Within BEEF-vdW, Ta2V2Si4SbP3 (I4mm) is found to have a DOS within ~0.4 eV of EF of 0.291 states/eV per atom and a mixing energy relative to TaVSi2Sb2 and TaVSi2P2 in the P4mm structure of 82.48 meV per atom. Within r²SCAN, Hf7ZrAl4 (Cm) is found to have a DOS within ~0.4 eV of EF of 0.603 states/eV per atom, a Γ-point frequency of the computational cell's topmost phonon branch of 337.0 cm^-1 and a mixing energy relative to Zr2Al and Hf2Al in the P-62m structure of 4.097 meV per atom. Fe2Co (C2/m) was studied in r²SCAN, where its DOS within ~0.4 eV of EF equals 0.369 states/eV per atom, its spin polarization ratio near the Fermi energy equals -32.59 % and its largest on-site spin moment equals 2.939 μ_B. Ag1 Ca4 Pd4 Zn1 (#12) was studied in LDA, where its DOS within ~0.4 eV of EF equals 0.384 states/eV per atom. Within r²SCAN, Ga1 V1 (#11) is found to have a DOS within ~0.4 eV of EF of 0.543 states/eV per atom. Fe1 Pd5 Pt2 (#139) was studied in TPSS, where its DOS within ~0.4 eV of EF equals 1.228 states/eV per atom, its spin polarization ratio near the Fermi energy equals -26.37 % and its largest on-site spin moment equals 3.341 μ_B. Ge1 Sn3 Zr8 (#89) was studied in LDA, where its DOS within ~0.4 eV of EF equals 0.635 states/eV per atom. Within PBEsol, Cd2 Ir1 Sr1 (#8) is found to have a DOS within ~0.4 eV of EF of 0.517 states/eV per atom and a Γ-point frequency of the computational cell's topmost phonon branch of 184.8 cm^-1. Al1 In3 Mn2 (#69) was studied in HSE06, where its DOS within ~0.4 eV of EF equals 0.380 states/eV per atom, its spin polarization ratio near the Fermi energy equals -15.35 %, its shear modulus (VRH average) equals 31.03 GPa, its polycrystalline Young's modulus (Hill) equals 75.94 GPa, its Γ-point frequency of the computational cell's topmost phonon branch equals 277.1 cm^-1 and its largest on-site spin moment equals 4.120 μ_B. Nb2 Pt1 Ta2 (#8) was studied in LDA, where its DOS within ~0.4 eV of EF equals 0.831 states/eV per atom. Mo2 S1 Se3 (#12) (at the lattice parameters of Zr2SSe3) was studied in r2SCAN+rVV10, where its DOS within ~0.4 eV of EF equals 0.484 states/eV per atom, its spin polarization ratio near the Fermi energy equals 34.46 % and its largest on-site spin moment equals 1.902 μ_B. CaHfZrIr2 (I-4m2) was studied in HSE12s, where its DOS within ~0.4 eV of EF equals 0.539 states/eV per atom and its mixing energy relative to CaHf2Ir2 and CaZr2Ir2 in the I4/mmm structure equals 0.571 meV per atom. Within LDA, Co1 Cu1 Mn3 Zr1 (#160) is found to have a DOS within ~0.4 eV of EF of 1.290 states/eV per atom and a largest on-site spin moment of 0.001 μ_B. B6 Mo2 Ta3 W1 (#5) was studied in r2SCAN+SOC, where its DOS within ~0.4 eV of EF equals 0.332 states/eV per atom and its mixing energy relative to TaMoB2 and TaWB2 in the Amm2 structure equals -1.500 meV per atom. Within revTPSS, Nb3 Ru1 (#223) (remark: doubtful) is found to have a DOS within ~0.4 eV of EF of 0.725 states/eV per atom. Within r2SCAN+rVV10, Co2 Ga1 Ti1 (#139) is found to have a DOS within ~0.4 eV of EF of 0.405 states/eV per atom, a spin polarization ratio near the Fermi energy of 61.43 % and a largest on-site spin moment of 0.809 μ_B. Within HSE06, Ni3AgAu2In6 (R-3) (+4.5% biaxial strain in the (0001) plane) is found to have a DOS within ~0.4 eV of EF of 0.383 states/eV per atom, a strain energy of 34.54 meV per atom and an avg. in-plane stress (+ = tension) of 5.576 GPa. Within sX-LDA, Pt3 S4 Se4 (#146) is found to have a DOS within ~0.4 eV of EF of 0.403 states/eV per atom. NiS2 (Pa-3) (on the lattice of AgS2) was studied in PBEsol, where its DOS within ~0.4 eV of EF equals 0.797 states/eV per atom, its spin polarization ratio near the Fermi energy equals -21.33 % and its largest on-site spin moment equals 0.768 μ_B. In experiments on unstrained NiS2 (phase not stated), the ordered moment is 1.17 μB (for Ni, antiferromagnetic phase). Mg3 Pb4 S7 (#166) (+1.5% [0001] uniaxial strain) was studied in PBEsol, where its DOS within ~0.4 eV of EF equals 0.053 states/eV per atom, its strain energy equals 1.237 meV per atom and its uniaxial stress (tension positive) equals 1.204 GPa. Au5 Cr1 (#65) was studied in HSEsol, where its DOS within ~0.4 eV of EF equals 0.211 states/eV per atom and its largest on-site spin moment equals 4.072 μ_B. Au2 Nb5 Ta3 (#38) was studied in r²SCAN, where its DOS within ~0.4 eV of EF equals 0.926 states/eV per atom, its Γ-point frequency of the computational cell's topmost phonon branch equals 222.5 cm^-1 and its mixing energy relative to Ta4Au and Nb4Au in the Fmmm structure equals -3.171 meV per atom. Within LDA (VWN), CdSe (P3221) (on the lattice of HgSe) is found to have a DOS within ~0.4 eV of EF of 0.093 states/eV per atom. Within LDA, rock-salt AlSb (Fm-3m) is found to have a DOS within ~0.4 eV of EF of 0.487 states/eV per atom and a Γ-point frequency of the computational cell's topmost phonon branch of 210.5 cm^-1.